DFT results

* hydrogen-passivated Si(100)-2×1 surface with a single H on every dimer atom, C atom (in C6H19AlN3; bonded to 3 H and N; C-N 1.45 Å; one of 4 alike) of reacted Al(NMe2)3 (turned into C6H19AlN3 (with H from the slab, on Si)), coverage 0.85 per nm²: HSE06 ΔSCF on r²SCAN+rVV10 geometries (remark: its lab check passed, but had no case like this; other products may be lower) EB(C 1s) (adsorbate-free surface E_vac = 0, calibrated to one experimental line) 290.18 eV
* a-SiO2 with CH3 bonded to surface Si at 4.1 groups/nm², C atom (in a molecule with no bond to the surface; bonded to 3 H and N; one of 4 alike) of intact adsorbed Hf(NEtMe)4, coverage 0.69 per nm²: HSE06 ΔSCF on r²SCAN+rVV10 geometries (remark: its lab check passed, but had no case like this; one small patch, and a learned potential made the glass) EB(C 1s) (adsorbate-free surface E_vac = 0, calibrated to one experimental line) 290.11 eV
* bare, distorted (100) surface of cubic TaN, C atom (in C4F2; bonded to F and 2 C) of reacted hexafluorobutadiene (split into C4F2 (on N and Ta) and 4 × F (on Ta)), coverage 0.65 per nm²: r²SCAN ΔSCF on r²SCAN+rVV10 geometries (remark: its lab check passed, but had no case like this; the thin slab distorts; the surface is metastable, as it has a lower form; the slab is probably too thin, so it may be 0.4 eV off; other products may be lower) binding energy Eb of the carbon 1s level with respect to the Fermi energy after calibration to one experimental line 286.10 eV
* hydroxylated monoclinic HfO2(-111) surface (2.3 terminal OH/nm², 2.3 bridging OH/nm²), C atom (in C7H9Ru; bonded to H, 2 C and Ru; one of 4 alike) of the adsorbed product of the step O-H* + Ru(EtCp)2 → O-Ru(EtCp)* + EtCpH, coverage 0.76 per nm²: r²SCAN ΔSCF on r²SCAN+rVV10 geometries (remark: its lab check passed, but had no case like this; the product may have lower forms) EB(C 1s) (adsorbate-free surface E_vac = 0, calibrated to one experimental line) 289.77 eV
* Mo(110)-(2×1) with 0.5 ML of O in threefold hollow sites, C atom (bonded to 2 H, C and Zn) of intact adsorbed ZnEt2, coverage 0.89 per nm²: PBEsol ΔSCF on r²SCAN+rVV10 geometries (remark: its lab check passed, but had no case like this; at best metastable, as a reacted form is lower) binding energy Eb of the carbon 1s level with respect to the Fermi energy after calibration to one experimental line 283.15 eV
* NiSi(010) (clean surface, Pnma indexing, b = shortest axis), C atom (bonded to F, and to 2 Si and Ni of the surface) of intact adsorbed CF, coverage 0.89 per nm²: r²SCAN ΔSCF on r²SCAN+rVV10 geometries (remark: its lab check passed, but had no case like this; the thin slab distorts; the surface is metastable, as it has a lower form; a bond of the surface opens) binding energy Eb of the carbon 1s level with respect to the Fermi energy after calibration to one experimental line 284.23 eV
* (2×2)-O/Ru(0001) (0.25 ML, hcp hollow), C atom (bonded to H, 2 C and Ru; one of 9 alike) of intact adsorbed RuCp2, coverage 0.99 per nm²: RPBE ΔSCF on r²SCAN+rVV10 geometries (remark: its lab check passed, but had no case like this; the hole is probably overscreened in this small cell; a charge-transfer final state, so the main line may lie higher) binding energy Eb of the carbon 1s level with respect to the Fermi energy after calibration to one experimental line 284.90 eV
* pristine α-Al2O3(0001), C atom (in C2H5; bonded to 2 H and C, and to Al of the surface) of reacted GaEt3 (split into C4H10Ga (on Al and O) and C2H5 (on Al)), coverage 0.73 per nm²: PBEsol ΔSCF on r²SCAN+rVV10 geometries (remark: its lab check passed, but had no case like this; other products may be lower) EB(C 1s) (adsorbate-free surface E_vac = 0, calibrated to one experimental line) 288.22 eV
* clean Al(111), C atom (in C2H6N; bonded to 3 H and N; one of 2 alike) of the adsorbed product of the step SiMe3* → SiMe2* + Me* (earlier: SiMe3(NMe2) dissociates at its bond to NMe2), coverage 0.91 per nm²: r²SCAN ΔSCF on r²SCAN+rVV10 geometries (remark: its lab check passed, but had no case like this; the product may have lower forms) binding energy Eb of the carbon 1s level with respect to the Fermi energy after calibration to one experimental line 285.78 eV
* bare, unpassivated amorphous InGaZnO4, C atom (in C8H24N4Ta; bonded to 3 H and N; one of 8 alike) of the adsorbed product of the step Ta(NMe2)5 → Ta(NMe2)4* + NMe2*, coverage 0.86 per nm²: HSE06 ΔSCF on r²SCAN+rVV10 geometries (remark: its lab check passed, but had no case like this; one small patch, and a learned potential made the glass; the product may have lower forms) EB(C 1s) (adsorbate-free surface E_vac = 0, calibrated to one experimental line) 291.22 eV
* Si-terminated bare CoSi2(111) surface (outermost trilayer Si-Co-Si), C atom (in C8H24N4Ta; bonded to 3 H and N; one of 8 alike) of reacted Ta(NMe2)5 (split into C8H24N4Ta (on Co and Si) and C2H6N (on Si)), coverage 0.91 per nm²: RPBE ΔSCF on r²SCAN+rVV10 geometries (remark: its lab check passed, but had no case like this; other products may be lower) binding energy Eb of the carbon 1s level with respect to the Fermi energy after calibration to one experimental line 285.34 eV
* (0001) face of beta-Si3N4 bearing 6.0 NH2 and 6.0 NH species per square nanometre, C atom (bonded to 3 H and Ga; one of 3 alike) of intact adsorbed GaMe3, coverage 0.67 per nm²: PBEsol ΔSCF on r²SCAN+rVV10 geometries (remark: its lab check passed, but had no case like this) EB(C 1s) (adsorbate-free surface E_vac = 0, calibrated to one experimental line) 287.27 eV
* gaseous (dimethylamino)trimethylsilane (SiMe3(NMe2)), C atom (bonded to 3 H and Si; one of 3 alike), isolated molecule: RPBE ΔSCF on r²SCAN+rVV10 geometries C 1s photoelectron peak position on a vacuum-referenced binding-energy scale calibrated with one experimental line 289.68 eV, C 1s XPS peak shift in binding energy, referenced to C with 4 bonded H neighbours in CH4 vapour -1.16 eV
* clean Ir(111), C atom (bonded to H and 2 C, and to Ir of the surface; C-C 1.48 to 1.52 Å, C-surface Ir 2.12 Å; one of 3 alike) of intact adsorbed CpH, coverage 0.98 per nm²: RPBE ΔSCF on r²SCAN+rVV10 geometries (remark: its lab check passed, but had no case like this) binding energy Eb of the carbon 1s level with respect to the Fermi energy after calibration to one experimental line 283.69 eV